Relaxed structures from a DFT study of an As vacancy near the interface of Al2O3 on In0.5Ga0.5As(110)

They can include metastable forms and reference structures, such as a clean host or a free molecule. Learned potentials proposed many of the starting structures, and made any amorphous part.

A periodic cell (Al60As53Ga30H4In24O90, charge -4, net moment 1 μB), relaxed in r2SCAN:
261
Lattice="11.849 0 0 0 12.4576 0 0.4713 -0.3127 30.4117" pbc="T T T"
As 1.652 4.216 0.073
As 1.58 8.372 0.165
As 7.304 8.448 0.153
As 1.636 0.13 0.284
As 7.58 4.42 0.46
Ga 3.046 6.327 0.476
As 7.791 0.071 0.7
Ga 9.091 2.383 0.663
Ga 8.778 6.604 0.658
Ga 8.862 10.216 0.708
Ga 2.7 10.427 0.826
Ga 2.801 2.227 0.856
H 8.689 0.21 1.911
In 0.197 4.267 2.313
In 5.993 8.348 2.45
In 0.2 8.366 2.434
In 0.098 0.094 2.465
As 10.371 6.329 2.511
In 5.923 0.035 2.579
As 4.456 2.19 2.607
In 5.987 4.322 2.569
As 4.332 6.329 2.594
As 4.36 10.413 2.606
As 10.396 10.411 2.608
As 10.425 2.221 2.714
As 1.67 4.237 4.49
As 7.609 8.378 4.545
As 1.659 0.095 4.603
As 7.616 4.226 4.624
Ga 8.994 6.296 4.634
As 1.665 8.371 4.62
As 7.52 0.063 4.677
Ga 8.941 2.118 4.708
Ga 3.092 2.182 4.714
Ga 3.043 6.302 4.691
Ga 3.003 10.472 4.704
Ga 8.949 10.462 4.651
In 0.136 4.079 6.635
As 10.307 2.062 6.737
In 5.949 4.123 6.68
As 10.351 6.196 6.696
As 4.481 6.317 6.69
In 11.893 8.318 6.699
In 6.027 8.405 6.651
As 10.318 10.426 6.703
As 4.403 10.472 6.731
In 0.135 0.017 6.787
In 5.86 0.223 6.759
As 4.173 2.228 6.905
Ga 1.613 4.362 8.713
Ga 3.109 6.244 8.749
As 1.696 8.323 8.747
As 7.535 0.054 8.819
As 1.814 0.225 8.767
Ga 8.957 2.099 8.821
As 7.564 4.158 8.799
Ga 8.972 6.207 8.782
As 7.626 8.319 8.752
Ga 8.927 10.437 8.759
Ga 2.913 10.496 8.75
In 11.988 -0.031 10.733
As 4.205 2.131 10.773
In 0.201 3.998 10.833
As 4.484 6.247 10.822
In 6.026 8.335 10.834
In 11.912 8.274 10.802
As 4.432 10.412 10.754
As 10.314 10.377 10.822
In 5.888 0.154 10.894
As 10.319 2.027 10.914
In 5.95 4.057 10.898
As 10.385 6.127 10.861
Ga 3.069 6.202 12.818
Ga 3.124 10.375 12.816
Ga 8.881 10.398 12.828
As 1.741 -0.029 12.887
Ga 8.934 2.038 12.94
Ga 8.987 6.191 12.904
As 1.721 8.298 12.872
As 7.607 8.266 12.945
As 7.515 0.011 12.995
Ga 3.183 2.046 12.976
As 1.759 4.103 12.991
As 7.584 4.139 12.998
In 11.859 -0.092 14.815
As 10.451 2.071 14.935
In 11.949 8.355 14.925
As 10.253 10.319 14.85
As 4.538 10.409 14.874
In 12.05 4.124 15.043
As 4.339 6.181 14.96
As 10.433 6.194 14.979
In 5.974 8.231 15.008
In 5.954 4.096 15.075
As 4.439 1.988 15.197
In 6.232 -0.008 15.316
Ga 2.605 6.452 16.687
Ga 3.015 10.316 16.753
Ga 8.943 10.275 16.924
As 1.556 -0.107 16.958
Ga 2.798 1.991 17.033
As 7.883 3.878 16.961
Ga 9.016 6.05 16.959
Ga 9.506 1.855 17.181
As 7.564 8.07 17.159
As 1.375 8.478 17.166
As 1.495 4.232 17.37
As 7.834 -0.002 17.465
H 3.978 10.447 18.015
H 7.218 3.97 18.325
O 3.601 6.593 18.325
O 10.351 9.924 18.298
O 10.76 2.711 18.444
O 3.421 1.379 18.936
O 9.986 5.472 18.865
Al 11.31 4.32 19.033
O 4.988 3.999 19.142
O 10.447 0.375 19.161
Al 11.02 11.266 19.217
Al 2.119 0.088 19.302
Al 3.777 5.211 19.378
Al 3.886 7.782 19.582
Al 7.064 8.378 19.606
O 5.18 8.966 19.582
Al 9.765 9.034 19.733
O 8.071 9.806 19.693
O 0.821 11.104 19.763
O 8.788 7.594 19.897
Al 11.16 1.737 19.971
Al 4.04 2.615 20.017
O 6.295 11.5 20.074
O 1.114 1.3 20.291
O 2.803 4.007 20.261
Al 9.028 5.956 20.259
Al 4.877 10.555 20.327
O 3.225 11.23 20.287
O 5.959 2.235 20.424
Al 6.259 3.953 20.385
O 2.34 8.311 20.379
O 7.366 5.325 20.548
O 0.777 5.664 20.467
O 4.533 6.421 20.518
Al 1.924 10.049 20.565
O 10.962 3.538 20.723
O 11.32 8.467 20.683
Al 6.34 0.609 20.766
O 10.091 10.648 20.787
Al 8.141 11.136 20.764
Al 0.834 7.341 20.93
O 8.065 0.455 21.146
O 6.706 7.878 21.386
Al 1.689 4.548 21.515
Al 5.949 6.25 21.602
O 10.694 1.157 21.746
O 3.563 2.076 21.706
Al 1.867 1.72 21.818
O 5.464 4.427 21.919
O 9.859 5.856 21.883
Al 11.209 9.875 21.987
O 5.263 0.343 22.083
O 5.001 10.119 22.104
Al 10.251 4.12 22.248
O 1.22 9.89 22.179
Al 9.03 1.343 22.265
O 7.788 10.407 22.392
O 1.15 3.137 22.544
Al 6.475 9.188 22.542
O 8.766 3.08 22.617
O 2.654 5.362 22.744
O 0.602 7.027 22.744
O 1.428 0.431 22.982
Al 4.844 1.894 23.021
Al 10.661 7.079 23.013
Al 11.481 0.357 23.104
O 5.222 6.52 23.178
O 10.437 8.806 23.186
Al 4.778 11.535 23.248
O 11.062 11.168 23.311
Al 4.355 4.949 23.355
O 8.97 0.365 23.741
O 11.148 4.302 23.749
Al 2.006 9.59 23.74
O 2.927 8.102 23.833
O 6.479 1.888 23.896
Al 1.992 6.545 23.936
Al 7.99 11.309 23.943
Al 7.617 3.227 24.123
O 4.305 3.343 24.071
O 4.108 0.654 24.167
O 6.156 8.67 24.177
O 3.247 10.816 24.151
O 6.296 11.621 24.178
Al 0.491 2.918 24.348
O 11.205 1.478 24.43
Al 4.555 7.57 24.415
Al 2.362 0.496 24.511
O 6.937 4.689 24.637
O 10.154 6.635 24.628
Al 10.743 9.961 24.609
O 3.627 5.949 24.926
O 0.709 9.569 24.902
O 8.893 10.194 24.949
O 2.093 2.175 24.958
Al 6.027 0.566 25.312
Al 9.504 1.204 25.285
Al 11.263 5.256 25.292
O 8.84 2.858 25.362
O 0.935 6.323 25.4
Al 3.708 2.724 25.61
O 12.132 3.776 25.897
Al 6.582 8.439 25.893
O 7.75 0.41 25.991
Al 3.361 11.002 26.014
O 2.06 12.188 26.047
O 7.548 6.942 26.052
O 4.867 8.067 26.133
Al 9.298 6.958 26.157
O 5.05 1.747 26.34
Al 6.873 5.245 26.273
O 4.998 11.426 26.276
O 10.81 10.268 26.378
Al 3.796 5.529 26.663
Al 0.716 9.837 26.749
O 2.996 3.918 26.765
O 10.214 5.58 26.77
O 2.587 9.601 26.752
Al 8.999 10.032 26.776
O 10.064 1.371 26.942
O 7.159 9.753 26.899
O 5.395 5.336 27.07
Al 9.01 3 27.184
Al 1.204 6.747 27.151
Al 1.329 3.595 27.349
O 9.473 8.309 27.256
O 2.923 6.891 27.437
O 7.766 4.279 27.468
Al 3.776 8.49 27.516
O 12.159 8.194 27.556
Al 5.808 10.692 27.681
Al 7.991 0.309 27.779
O 0.957 1.89 27.841
O 0.65 11.223 27.944
O 9.099 11.385 27.942
Al 1.767 0.214 27.959
O 0.735 5.234 27.964
Al 4.997 1.152 28.092
O 3.461 0.411 28.163
O 6.325 -0.17 28.293
O 8.013 1.983 28.29
O 10.433 3.454 28.311
Al 11.091 1.76 28.351
Al 10.852 5.157 28.382
O 4.77 9.544 28.438
Al 10.677 8.191 28.621
Al 10.821 11.314 28.661
Al 6.928 3.329 28.858
O 5.412 2.544 29.008
O 10.48 6.567 29.343
O 10.956 0.413 29.378
O 10.585 9.73 29.464
H 4.595 6.052 29.737

A periodic cell (Al60As53Ga30H4In24O90, charge -4, net moment 1 μB), relaxed in r2SCAN:
261
Lattice="11.849 0 0 0 12.4576 0 0.4713 -0.3127 30.4117" pbc="T T T"
As 1.641 8.371 0.196
As 7.371 8.421 0.203
As 1.669 0.138 0.319
As 1.538 4.243 0.395
As 7.615 4.421 0.497
Ga 3.042 6.279 0.558
As 7.828 0.086 0.715
Ga 9.156 2.423 0.738
Ga 8.851 6.584 0.739
Ga 8.9 10.227 0.731
Ga 2.739 10.433 0.883
Ga 2.764 2.245 0.982
H 8.742 0.228 1.916
In 0.121 0.088 2.495
In 0.246 8.328 2.456
In 6.03 8.327 2.494
In 5.984 0.043 2.634
In 6.027 4.307 2.624
As 4.365 6.308 2.642
As 10.41 6.306 2.627
As 10.453 10.383 2.615
As 4.474 2.182 2.687
In 0.253 4.24 2.743
As 4.41 10.412 2.667
As 10.446 2.202 2.82
As 1.671 0.061 4.65
As 7.659 8.34 4.579
Ga 8.997 10.419 4.645
As 7.672 0.058 4.674
As 7.672 4.208 4.668
Ga 3.074 6.216 4.733
As 1.683 8.307 4.659
Ga 2.99 10.415 4.732
Ga 3.047 2.181 4.755
Ga 9.083 6.276 4.788
Ga 9.091 2.153 4.902
As 1.645 4.211 5.027
In 6.05 8.346 6.647
In 6.054 -0.039 6.722
In 11.834 0.093 6.709
As 4.494 2.025 6.74
In 6.025 4.159 6.726
As 4.494 6.283 6.724
In 11.809 8.229 6.674
As 10.319 10.397 6.715
As 10.518 5.964 6.781
As 4.401 10.383 6.758
As 10.54 2.356 6.904
In 1.237 4.105 7.957
Ga 2.837 2.079 8.612
Ga 2.829 6.159 8.563
Ga 8.997 6.21 8.709
As 1.62 8.314 8.72
As 1.63 -0.084 8.763
As 7.584 -0.028 8.844
Ga 9.003 2.024 8.789
As 7.612 4.111 8.822
As 7.592 8.27 8.766
Ga 2.964 10.34 8.792
Ga 8.927 10.356 8.765
In 11.831 4.075 10.502
As 4.275 6.119 10.673
In 11.868 -0.044 10.825
As 4.257 2.016 10.767
In 5.9 4.061 10.801
In 5.912 8.168 10.778
In 11.858 8.219 10.779
As 4.383 10.295 10.838
As 10.267 10.32 10.848
In 5.896 -0.022 10.853
As 10.235 6.153 10.885
As 10.239 2.01 10.953
As 1.594 4.046 12.75
Ga 2.994 6.092 12.755
As 1.658 8.199 12.846
Ga 8.773 10.315 12.813
As 1.683 -0.129 12.904
Ga 2.997 1.998 12.894
Ga 8.818 6.109 12.88
As 7.46 8.185 12.93
Ga 3.059 10.262 12.905
As 7.405 -0.084 13.025
Ga 8.834 1.945 12.952
As 7.446 4.034 12.968
In 11.753 8.174 14.772
As 10.175 10.232 14.813
In 11.802 12.267 14.84
As 10.389 1.971 14.922
In 11.979 4.03 14.907
As 10.269 6.032 14.902
As 4.24 6.096 14.917
In 5.902 8.134 15.036
As 4.333 1.92 15.099
In 5.861 4.026 15.073
As 4.394 10.267 15.052
In 6.105 -0.095 15.344
Ga 2.484 6.316 16.635
Ga 2.675 9.911 16.763
As 7.815 3.829 16.943
Ga 8.921 10.246 16.917
Ga 2.741 1.907 16.98
Ga 8.957 6.002 16.964
As 1.548 12.189 16.989
As 0.994 8.162 17.078
Ga 9.445 1.825 17.167
As 7.537 8.039 17.162
As 1.403 4.117 17.27
As 7.782 -0.041 17.44
O 3.516 6.622 18.228
H 3.441 9.428 18.204
H 7.187 3.853 18.327
O 10.363 9.955 18.278
O 10.675 2.712 18.424
O 9.938 5.482 18.817
O 3.402 1.425 18.89
Al 11.25 4.314 18.974
O 10.441 0.388 19.134
O 4.978 4.074 19.091
Al 11.055 11.295 19.187
Al 2.125 0.114 19.301
Al 3.867 7.972 19.337
Al 3.805 5.33 19.362
Al 7.083 8.445 19.605
O 5.273 9.068 19.575
Al 9.788 9.086 19.731
O 8.101 9.867 19.68
O 0.839 11.138 19.795
Al 11.138 1.758 19.949
O 8.812 7.647 19.864
Al 4.024 2.692 19.956
O 6.328 11.567 20.087
O 2.808 4.099 20.202
Al 9.021 6.008 20.232
O 3.277 11.251 20.218
O 1.11 1.34 20.259
Al 6.25 4.026 20.334
O 2.331 8.35 20.322
O 5.951 2.302 20.396
O 0.762 5.716 20.443
O 4.571 6.598 20.373
Al 4.936 10.604 20.383
O 7.361 5.388 20.501
Al 1.967 10.078 20.557
O 10.948 3.575 20.682
O 11.332 8.519 20.681
Al 6.357 0.683 20.762
O 10.118 10.699 20.777
Al 8.172 11.2 20.752
Al 0.85 7.391 20.898
O 8.082 0.528 21.135
O 6.755 7.943 21.386
Al 1.695 4.614 21.471
Al 5.915 6.354 21.526
O 10.701 1.2 21.722
O 3.566 2.136 21.651
Al 1.871 1.774 21.781
O 5.419 4.535 21.837
O 9.864 5.913 21.852
Al 11.242 9.926 21.976
O 5.266 0.397 22.068
O 5.031 10.173 22.139
Al 10.262 4.182 22.211
O 1.261 9.938 22.173
Al 9.045 1.406 22.261
O 7.816 10.471 22.386
O 1.157 3.195 22.495
O 8.784 3.142 22.607
Al 6.518 9.237 22.55
O 2.657 5.421 22.712
O 0.615 7.081 22.725
O 1.444 0.49 22.954
Al 4.848 1.953 22.984
Al 10.673 7.133 22.992
Al 11.497 0.406 23.078
O 5.206 6.603 23.116
O 10.46 8.861 23.18
Al 4.36 5.021 23.311
O 11.092 11.218 23.303
Al 4.8 11.602 23.264
O 8.993 0.424 23.733
O 11.167 4.37 23.705
Al 2.031 9.648 23.742
O 2.945 8.16 23.835
O 6.496 1.953 23.87
Al 2.004 6.605 23.911
Al 8.019 11.367 23.937
O 4.322 3.405 24.02
O 4.115 0.73 24.147
Al 7.639 3.29 24.114
O 6.201 8.708 24.179
O 3.257 10.891 24.151
O 6.327 11.697 24.172
Al 0.502 2.979 24.289
O 11.223 1.54 24.392
Al 4.579 7.624 24.397
Al 2.37 0.55 24.492
O 6.944 4.743 24.632
O 10.165 6.683 24.614
Al 10.769 10.013 24.604
O 2.104 2.24 24.924
O 3.659 5.995 24.896
O 0.732 9.622 24.9
O 8.922 10.259 24.948
Al 6.073 0.646 25.299
Al 9.535 1.268 25.274
Al 11.277 5.314 25.26
O 8.863 2.92 25.353
O 0.959 6.363 25.385
Al 3.737 2.772 25.561
O 12.128 3.82 25.843
Al 6.609 8.475 25.899
O 2.075 -0.195 26.04
O 7.783 0.482 25.989
Al 3.374 11.074 26.023
O 7.58 6.982 26.061
O 4.89 8.11 26.118
Al 9.332 7.003 26.163
O 5.069 1.801 26.319
Al 6.897 5.289 26.276
O 5.019 11.472 26.26
O 10.837 10.305 26.378
Al 3.825 5.579 26.636
O 3.024 3.962 26.724
O 2.61 9.659 26.746
O 10.274 5.639 26.77
Al 0.739 9.873 26.751
Al 9.029 10.076 26.778
O 10.118 1.439 26.919
O 7.188 9.799 26.894
O 5.417 5.391 27.064
Al 1.23 6.773 27.144
Al 9.044 3.05 27.181
Al 1.347 3.626 27.243
O 9.502 8.352 27.264
O 2.949 6.936 27.414
O 7.795 4.322 27.47
Al 3.798 8.538 27.498
O 12.191 8.225 27.557
Al 5.829 10.74 27.665
Al 8.013 0.355 27.78
O 1 1.963 27.843
O 0.679 11.268 27.941
O 9.129 11.438 27.935
Al 1.788 0.265 27.962
O 0.8 5.232 27.952
Al 5.015 1.203 28.08
O 3.485 0.445 28.155
O 6.346 -0.12 28.277
Al 11.127 1.818 28.345
O 8.066 2.024 28.296
O 10.459 3.503 28.314
Al 10.912 5.194 28.389
O 4.801 9.583 28.419
Al 10.708 8.225 28.632
Al 10.849 11.36 28.666
Al 6.974 3.363 28.871
O 5.451 2.593 28.983
O 10.999 0.467 29.361
O 10.544 6.598 29.354
O 10.612 9.773 29.462
H 4.535 5.907 29.772

A periodic cell (Al60As53Ga30H4In24O90, charge -3), relaxed in r2SCAN:
261
Lattice="11.849 0 0 0 12.4576 0 0.4713 -0.3127 30.4117" pbc="T T T"
As 1.665 4.142 0.012
As 1.589 8.273 0.156
As 7.344 8.294 0.16
As 1.612 0.016 0.283
As 7.802 4.18 0.439
Ga 3.078 6.237 0.437
Ga 9.039 1.93 0.688
Ga 8.872 6.49 0.679
Ga 8.92 10.05 0.743
Ga 2.775 2.126 0.802
Ga 2.713 10.329 0.797
As 7.699 12.301 0.785
H 8.487 12.317 2.079
In 0.222 4.163 2.26
In 0.254 8.257 2.448
In 6.083 4.195 2.514
As 4.39 6.193 2.542
As 10.426 6.225 2.538
In 6.022 8.239 2.458
In 0.159 12.396 2.507
As 4.435 2.14 2.558
As 10.476 2.068 2.623
As 4.354 10.28 2.594
As 10.424 10.284 2.641
In 5.805 12.414 2.7
As 1.666 4.132 4.46
As 1.7 -0.01 4.625
As 7.64 4.127 4.613
Ga 9.018 6.197 4.648
As 1.707 8.25 4.625
As 7.621 8.272 4.555
As 7.522 -0.032 4.69
Ga 8.95 2.019 4.651
Ga 3.104 2.103 4.7
Ga 3.085 6.175 4.655
Ga 3.026 10.355 4.716
Ga 8.95 10.353 4.67
In 0.156 3.992 6.633
As 10.32 1.978 6.682
In 5.968 4.034 6.679
As 10.368 6.109 6.704
As 4.493 6.218 6.672
In 11.912 8.227 6.7
In 6.033 8.311 6.664
As 10.332 10.338 6.702
As 4.421 10.385 6.736
In 0.143 -0.069 6.795
In 5.869 0.141 6.786
As 4.185 2.145 6.884
Ga 1.617 4.293 8.724
Ga 3.115 6.175 8.74
As 1.708 8.257 8.745
As 7.549 -0.012 8.825
As 1.823 0.164 8.762
Ga 8.965 2.035 8.791
As 7.576 4.093 8.792
Ga 8.98 6.143 8.789
As 7.633 8.252 8.756
Ga 2.92 10.433 8.756
Ga 8.937 10.367 8.763
In 11.995 -0.076 10.735
As 4.2 2.095 10.756
In 0.191 3.959 10.839
As 4.488 6.201 10.81
In 11.918 8.227 10.802
In 6.027 8.291 10.838
As 10.321 10.331 10.819
As 4.438 10.37 10.755
In 5.885 0.118 10.897
As 10.321 1.979 10.89
In 5.953 4.01 10.895
As 10.384 6.087 10.865
Ga 3.071 6.173 12.812
Ga 3.124 10.347 12.819
Ga 8.879 10.372 12.823
As 1.742 -0.056 12.885
Ga 8.933 2.011 12.927
Ga 8.979 6.163 12.906
As 7.604 8.241 12.947
As 1.724 8.269 12.866
As 7.513 -0.015 12.99
Ga 3.181 2.021 12.966
As 1.756 4.078 12.986
As 7.582 4.11 12.991
In 11.858 -0.101 14.812
As 10.252 10.309 14.84
As 10.45 2.061 14.923
In 11.937 8.336 14.909
As 4.529 10.394 14.881
In 12.046 4.116 15.041
As 4.337 6.169 14.956
As 10.422 6.18 14.976
In 5.971 8.22 15.013
In 5.953 4.083 15.074
As 4.435 1.979 15.185
In 6.223 -0.02 15.311
Ga 2.6 6.461 16.682
Ga 2.987 10.305 16.75
Ga 8.942 10.282 16.913
As 1.554 -0.098 16.956
Ga 2.794 2.004 17.023
As 7.879 3.882 16.961
Ga 9.008 6.057 16.963
Ga 9.498 1.86 17.174
As 7.563 8.079 17.161
As 1.346 8.471 17.154
As 1.493 4.245 17.367
As 7.829 -0.001 17.453
H 3.935 10.41 18.026
H 7.213 3.962 18.326
O 3.595 6.629 18.322
O 10.35 9.95 18.292
O 10.745 2.739 18.436
O 3.419 1.412 18.932
O 9.977 5.502 18.861
Al 11.298 4.344 19.017
O 10.447 0.407 19.145
O 4.982 4.039 19.141
Al 11.02 11.298 19.2
Al 2.118 0.122 19.298
Al 3.772 5.252 19.379
Al 3.883 7.822 19.575
Al 7.063 8.411 19.606
O 5.183 9.001 19.587
Al 9.761 9.071 19.729
O 8.064 9.841 19.689
O 0.817 11.14 19.762
O 8.788 7.63 19.9
Al 11.158 1.769 19.959
Al 4.036 2.654 20.008
O 6.288 11.539 20.073
O 1.112 1.335 20.288
O 2.8 4.046 20.265
Al 9.027 5.992 20.259
Al 4.875 10.589 20.328
O 3.224 11.271 20.288
O 5.952 2.278 20.428
Al 6.253 3.997 20.383
O 2.34 8.356 20.377
O 7.363 5.365 20.548
O 0.783 5.713 20.476
O 4.529 6.461 20.518
Al 1.923 10.09 20.563
O 10.969 3.577 20.717
O 11.316 8.509 20.686
Al 6.336 0.65 20.757
O 10.083 10.689 20.778
Al 8.138 11.176 20.754
Al 0.834 7.388 20.931
O 8.063 0.499 21.13
O 6.707 7.918 21.391
Al 1.687 4.594 21.517
Al 5.945 6.294 21.602
O 10.693 1.195 21.732
O 3.562 2.115 21.702
Al 1.866 1.764 21.811
O 5.463 4.472 21.925
O 9.862 5.896 21.885
Al 11.201 9.92 21.977
O 5.271 0.39 22.087
O 4.995 10.16 22.11
Al 9.029 1.385 22.246
Al 10.263 4.162 22.244
O 1.212 9.937 22.176
O 7.778 10.457 22.39
O 1.152 3.179 22.549
Al 6.474 9.229 22.542
O 8.774 3.123 22.615
O 2.645 5.408 22.755
O 0.6 7.082 22.753
O 1.436 0.474 22.983
Al 4.844 1.948 23.009
Al 10.657 7.126 23.013
Al 11.488 0.401 23.086
O 5.214 6.571 23.179
O 10.433 8.854 23.186
Al 4.779 11.582 23.242
O 11.053 11.217 23.301
Al 4.347 5.002 23.352
O 8.959 0.411 23.727
Al 1.989 9.64 23.735
O 11.152 4.351 23.756
O 2.92 8.16 23.844
O 6.477 1.945 23.896
Al 1.987 6.6 23.94
Al 7.977 11.355 23.94
Al 7.622 3.282 24.112
O 4.302 3.394 24.069
O 4.116 0.704 24.171
O 6.159 8.715 24.182
O 3.231 10.87 24.153
O 6.282 11.662 24.193
Al 0.496 2.968 24.349
O 11.208 1.527 24.41
Al 4.553 7.627 24.418
Al 2.37 0.539 24.509
O 6.954 4.741 24.649
O 10.157 6.691 24.637
Al 10.731 10.011 24.596
O 3.626 6.01 24.931
O 0.713 9.654 24.919
O 2.094 2.214 24.972
O 8.872 10.241 24.953
Al 9.517 1.253 25.249
Al 6.022 0.637 25.286
Al 11.266 5.309 25.295
O 8.842 2.9 25.355
O 0.93 6.385 25.412
Al 3.71 2.779 25.606
O 12.139 3.825 25.909
Al 6.577 8.504 25.903
O 7.742 0.453 25.973
Al 3.351 11.02 25.997
O 2.07 -0.223 26.063
O 7.548 7.005 26.067
O 4.846 8.168 26.136
Al 9.3 7.019 26.165
O 5.048 1.796 26.34
Al 6.878 5.303 26.281
O 4.967 11.461 26.307
O 10.787 10.319 26.357
Al 3.798 5.595 26.664
O 3.011 3.976 26.765
O 10.203 5.622 26.773
O 2.544 9.695 26.831
Al 0.667 9.944 26.773
Al 9.006 10.092 26.786
O 10.094 1.403 26.898
O 7.159 9.814 26.925
O 5.399 5.427 27.07
Al 9.01 3.046 27.162
Al 1.198 6.825 27.159
O 9.474 8.366 27.281
Al 1.353 3.664 27.362
O 2.92 6.956 27.438
O 7.761 4.31 27.476
Al 3.759 8.556 27.536
O 12.156 8.28 27.576
Al 7.957 0.341 27.742
Al 5.788 10.734 27.7
O 0.96 1.935 27.829
Al 1.781 0.285 27.892
O 0.74 5.298 27.966
O 0.509 11.422 27.963
O 9.099 11.455 27.977
Al 4.998 1.215 28.09
O 3.44 0.535 28.219
O 6.313 -0.122 28.301
Al 11.105 1.833 28.261
O 8.051 1.996 28.273
O 10.432 3.492 28.319
Al 10.859 5.205 28.375
O 4.766 9.584 28.48
Al 10.68 8.252 28.637
Al 10.742 11.468 28.813
Al 6.974 3.336 28.865
O 5.446 2.592 29.009
O 10.51 6.611 29.349
O 10.713 0.684 29.504
O 10.593 9.805 29.495
H 4.612 5.969 29.689
